DFT results

Zr2TiO6(100) surface (space group P4_2/mnm, no. 136), thickness t = 4.8 Å
functional: HISS+SOC
computed Eg^dir: 6.263 eV

GaAl4P2As3 (space group R3m, no. 160)
functional: HSE06 hybrid DFT
computed Eg^dir: 2.390 eV
mh* (harmonic average over directions): 0.270 mₑ

SiSe (space group Cmc21), sheet, 1 layer
functional: HSE06+D3
remark: doubtful
computed Eg^dir: 0.897 eV
mh* (harmonic average over directions): 0.381 mₑ

ordered Cd0.5Hg0.5Se (space group Cm, no. 8)
functional: HSE06 hybrid DFT
computed Eg^dir: 0.596 eV

InHBr(110) surface (space group C2/m, no. 12), thickness t = 12.7 Å
functional: sX-LDA
remark: doubtful: the cells may differ in a second way, such as a distortion that only some of them made, so their differences needn't come from the stated change
computed Eg^dir: 2.670 eV

Ga4GeSb2Te(100) surface (space group I-42m, no. 121), thickness t = 15.1 Å
functional: HSE06 hybrid DFT
computed Eg^dir: 0.775 eV

Pb3Sn2SeTe4(100) surface (space group Imm2, no. 44), thickness t = 4.5 Å
functional: HISS
computed Eg^dir: 1.538 eV

K2CaSn2S4(010) surface (space group C2/m, no. 12), thickness t = 4.0 Å
functional: HSE06 hybrid DFT
computed Eg^dir: 2.188 eV

Bi2Te3 (space group Pnma, no. 62), 2D slab, layer number N = 1
functional: HSE06+D3
computed Eg^dir: 1.630 eV
observed: bulk Bi2Te3 (R-3m): smallest direct gap 0.18 eV

ZrTeS4 (space group P2/m, no. 10), 2D slab, 2L
functional: r²SCAN+D3(BJ)
computed Eg^dir: 1.381 eV

MgPbSnSe3 (space group P3m1), (11-20) surface, 4.1 Å film
functional: HSEsol
computed Eg^dir: 2.670 eV

AuGaBrI3 (space group P1, no. 1), 2D slab, layer number N = 1
functional: HSEsol
computed Eg^dir: 3.370 eV

ZrTaN3 (space group Pnma), (100) surface, 8.6 Å film
functional: HSE06 hybrid DFT
computed Eg^dir: 1.537 eV

BaTlAs(11-20) surface (space group P3m1, no. 156), thickness t = 9.2 Å
functional: optB88-vdW
computed Eg^dir: 0.806 eV

ordered GaAs0.5Sb0.5(110) surface (space group Pmn2_1, no. 31), thickness t = 8.1 Å
functional: HSE06 hybrid DFT
computed Eg^dir: 1.253 eV
observed: bulk GaAs0.5Sb0.5 (alloy, F-43m): band gap 0.81 eV

BeCu2Br4(100) surface (space group I-42m, no. 121), thickness t = 14.0 Å
functional: r2SCAN meta-GGA
computed Eg^dir: 2.601 eV